Simulation summary

When substitutional Bi on the Se site in Mg2SeTe (R3m, no. 160) (site fraction 1/16) is calculated with optPBE-vdW, the net spin moment of the cell is 1.002 μB and the largest spin moment on one atom is 0.299 μB. When substitutional Fe on the Co site in TaNbRu5Co intermetallic (P4/mmm, no. 123) (site fraction 1/4) is calculated with HSE06 (remark: doubtful), the net spin moment of the cell is 8.265 μB. We ran r2SCAN on substitutional Au on the Fe site (site 2 of 2) in orthorhombic iron disilicide (site fraction 1/8) and found that its net spin moment of the cell is 3 μB and its largest spin moment on one atom is 0.821 μB. When substitutional Ti on the Sc site in RbScGeBr6 (P312, no. 149) (site fraction 1/6) is calculated with PBEsol, the net spin moment of the cell is 1 μB and the largest spin moment on one atom is 0.863 μB. We ran r2SCAN on Al substituting for Ni in Ni2GeO4 (Fd-3m) (1 in 8) and found that its net spin moment of the cell is 13.04 μB and its largest spin moment on one atom is 1.633 μB. We ran r2SCAN on a neutral Al-on-As antisite defect (site 5 of 5) in In4Al2PAs5 (P3m1, no. 156) (36 atoms per supercell) (remark: doubtful) and found that its net spin moment of the cell is 0.249 μB and its largest spin moment on one atom is 0.017 μB. We ran PBEsol on a neutral B-on-S antisite defect (site 2 of 4) in CaB2S4 (Cc, no. 9) (42 atoms per supercell) and found that its net spin moment of the cell is 1 μB. We ran PBEsol on a neutral vacant Mn site (site 1 of 2) in zinc manganese tin oxide ZnMn2SnO6 (R3, no. 146) (40 atoms per supercell) and found that its net spin moment of the cell is 25 μB and its largest spin moment on one atom is 3.602 μB. When a neutral vacant S site (site 1 of 2) in VS2N3Br2 (P-1, no. 2) (32 atoms per supercell) is calculated with LDA (remark: doubtful: the moment doesn't fit the electron count, so bands are partly filled on this k-mesh), the net spin moment of the cell is 1.472 μB and the largest spin moment on one atom is 0.979 μB. We ran PBEsol on a neutral S-on-Cu antisite defect in francium copper sulfide FrCu3S2 (P-3m1, no. 164) (36 atoms per supercell) (remark: doubtful) and found that its net spin moment of the cell is 0.452 μB and its largest spin moment on one atom is 0.069 μB. We ran PBEsol on a neutral vacant Al site in lithium cadmium aluminum selenide LiCd2AlSe4 (I-4, no. 82) (40 atoms per supercell) and found that its net spin moment of the cell is 1 μB and its largest spin moment on one atom is 0.182 μB. We ran PBEsol on substitutional Li on the Si site (6-fold site) in BaSi4O9 (P-6c2, no. 188) (site fraction 1/8) and found that its net spin moment of the cell is 3 μB and its largest spin moment on one atom is 0.301 μB.